Computed values

compound & space group & method & result \\
\hline
RuNb3CrN5 & Imm2 & PBEsol+DMFT & largest screened d-shell local moment in the paramagnetic phase 2.847 μ_B; highest instantaneous on-site magnetic moment of the d electrons 3.097 μ_B \\
BaCaMn4P4 & Pm, No. 6 & PBEsol+DMFT & largest screened d-shell local moment in the paramagnetic phase 1.885 μ_B; highest instantaneous on-site magnetic moment of the d electrons 2.625 μ_B; m*/m_band 3.184 \\
AgCo4NiGa2 & R-3m, No. 166 & PBEsol+DMFT & largest screened d-shell local moment in the paramagnetic phase 0.643 μ_B; highest instantaneous on-site magnetic moment of the d electrons 1.516 μ_B; m*/m_band 2.132 \\
HfNb3Co8Ru4 & Pm-3m, No. 221 & PBEsol+DMFT & largest screened d-shell local moment in the paramagnetic phase 0.831 μ_B; highest instantaneous on-site magnetic moment of the d electrons 1.737 μ_B; m*/m_band 2.185 \\